Computed values

Crystal; Space group; Case; Method; Remark; Maximum zone-center phonon frequency (no LO-TO splitting) [cm-1]
HgZn3Se2Te2; R3m, #160; uniaxial strain ε = -1% along [1-100]; GGA-PBEsol; without LO-TO splitting; 220